Simulation summary

Calculations on tantalum germanide (Ta5Ge3) (I4/mcm, no. 140) with r²SCAN yield a modulus of rigidity of 108 GPa, an E of 277 GPa, a Poisson's ratio of 0.28, a calculated density of 14.2 g/cm3, a bulk modulus under hydrostatic loading of 209 GPa and an elastic anisotropy (universal index) of 0.21. With r²SCAN, we obtain for Ca2IrPt3Al4 (P-4m2) a hyperbolic bandwidth of 0.00 eV and a mean imaginary part of the interband dielectric function from 800 to 2500 nm of 45. With r²SCAN, we obtain for Sr2FeRh2 intermetallic (C2/c, no. 15) a ⟨V_Bader⟩(Sr) of 19.8 Å3, a ⟨V_Bader⟩(Fe) of 19.1 Å3 and a ⟨V_Bader⟩(Rh) of 27.9 Å3. With r²SCAN, we obtain for NbVFe intermetallic (Imma, no. 74) a resistivity–mean free path product along the worst axis of 13.0 ×10⁻¹⁶ Ω m² and a spin polarization of the current of -27 %. With r²SCAN, we obtain for lanthanum rhodium gallium silicide (La2Rh3GaSi4) (P-4m2, no. 115) a Fermi-level DOS projected onto La 5d orbitals (per eV per La atom) of 0.66, a Fermi-level DOS projected onto La 4f orbitals (per eV per La atom) of 0.085, a Fermi-level DOS projected onto Rh 4d orbitals (per eV per Rh atom) of 0.47, a Fermi-level DOS projected onto Ga 4s orbitals (per eV per Ga atom) of 0.050, a Fermi-level DOS projected onto Ga 4p orbitals (per eV per Ga atom) of 0.20 and a Fermi-level DOS projected onto Si 3p orbitals (per eV per Si atom) of 0.37. Calculations on hafnium gold zinc carbide (Hf4AuZnC2) (P-6m2, no. 187) with r²SCAN yield a bulk modulus B of 148 GPa. With r²SCAN, we obtain for Ni6ZnP (R-3m) a DOS at the Fermi level of 0.73 per eV per atom. Calculations on rhodium ruthenium oxide (RhRuO4) (P2_1/c, no. 14) with r²SCAN yield a bulk modulus B of 269 GPa. Calculations on TiPd6In5 intermetallic (Cmmm, no. 65) with r²SCAN yield a titanium electric field gradient (Vzz) of 0.78 ×10²¹ V/m², an asymmetry parameter of the electric field gradient at Ti of 0.12, a Ti quadrupolar coupling magnitude of 4.64 MHz and a highest Ti NQR frequency of 0.993 MHz. Calculations on Rb2NaYCl6 (P21/c) with r2SCAN+rVV10 yield a shortest Y–Cl bond length of 2.62 angstrom, a shortest Na–Cl bond length of 2.72 angstrom and a shortest Rb–Cl bond length of 3.28 angstrom. With r2SCAN+rVV10, we obtain for mercury cadmium rhenium oxide (HgCdRe2O8) (C2/m, no. 12) a n(Hg 5d) per atom summed over filled states of 10, an occupied Hg 5d band center relative to the valence band maximum of -3.80 eV, a n(Cd 4d) per atom summed over filled states of 9.9, an occupied Cd 4d band center relative to the valence band maximum of -6.80 eV, a n(Re 5d) per atom summed over filled states of 3.9 and an occupied Re 5d band center relative to the valence band maximum of -5.42 eV. Calculations on AgGaSn intermetallic (Cm, no. 8) with r²SCAN yield a n(Sn 5s) per atom summed over filled states of 1.6, an EF-referenced center of mass of the occupied Sn 5s partial DOS of -6.74 eV, a n(Sn 5p) per atom summed over filled states of 2.5 and an EF-referenced center of mass of the occupied Sn 5p partial DOS of -3.28 eV. Calculations on Cu2GaSeS2 (Cc, no. 9) with r²SCAN yield a bulk modulus B of 81 GPa. With r2SCAN+rVV10, we obtain for barium palladium silver antimonide (Ba2PdAg3Sb4) (P-4m2, no. 115) an absorption cross section per particle volume (C_abs/V) for a small sphere immersed in water, 400 to 700 nm of 19 μm²/μm³ and an absorption cross section per particle volume (C_abs/V) for a small sphere immersed in water, 700 to 1350 nm of 11 μm²/μm³. Calculations on Dy2Au2Sn intermetallic (P4_2/mnm, no. 136) with r²SCAN yield an imaginary dielectric function ε2 (interband only) at 3 eV of 14 and an imaginary dielectric function ε2 (interband only) at 5 eV of 6.1. Calculations on Pd5Cu2Au5 intermetallic (C2/m, no. 12) with r²SCAN yield a single-crystal elastic constant C44 of 72.1 GPa, a single-crystal elastic constant C55 of 58.8 GPa, a single-crystal elastic constant C66 of 61.8 GPa, a single-crystal elastic constant C15 of 3.1 GPa, a single-crystal elastic constant C25 of -2.5 GPa and a single-crystal elastic constant C35 of 5.6 GPa. With r²SCAN, we obtain for barium calcium zinc germanide (BaCaZn2Ge2) (P-3m1, no. 164) a n(Ba 5p) per atom summed over filled states of 6.0, an EF-referenced center of mass of the occupied Ba 5p partial DOS of -13.95 eV, a n(Zn 3d) per atom summed over filled states of 10, an EF-referenced center of mass of the occupied Zn 3d partial DOS of -7.66 eV, a n(Ge 4s) per atom summed over filled states of 1.7 and an EF-referenced center of mass of the occupied Ge 4s partial DOS of -8.46 eV. With r²SCAN, we obtain for NbAgZn2 (P4/mmm) a resistivity–mean free path product along the worst axis of 18.9 ×10⁻¹⁶ Ω m². With r²SCAN, we obtain for V3CoIr6 intermetallic (P2_1/m, no. 11) a magnetization of 0.022 T and a degree of spin polarisation at the Fermi energy of -19 %. Calculations on barium aluminum silicide (BaAlSi2) (Pnma, no. 62) with r²SCAN yield a Drude plasma energy ħΩ_p of 1.25 eV, a Fermi velocity vF (rms) of 2.81 ×10⁵ m/s, a ρ0λ product of 98.6 ×10⁻¹⁶ Ω m², a ħω_p,min of 0.90 eV, a maximum plasma energy ħω_p of 1.75 eV and a ρλ product along the best axis of 57.3 ×10⁻¹⁶ Ω m². With r2SCAN+U, we obtain for Pb2Bi2NiTi3O12 (P1) a largest spin magnetic moment in an atom-centered sphere of 1.67 μB. With r²SCAN, we obtain for CaAu3Ga4 intermetallic (P4/mmm, no. 123) a resistivity–mean free path product along the worst axis of 19.0 ×10⁻¹⁶ Ω m². Calculations on strontium europium chloride (SrEuCl4) (P4/mmm, no. 123) with r2SCAN+rVV10 yield a net magnetization of 1.17 μ_B/atom. Calculations on Ca2ZrTiN4 (P2/m) with r²SCAN yield a single-crystal elastic constant C46 of 2.5 GPa.